{"formula": "Zr8Zn4InGa3", "sg": "Immm", "xc": "PBEsol", "average bond length from Ga to its 12 closest atoms [Å]": 2.955}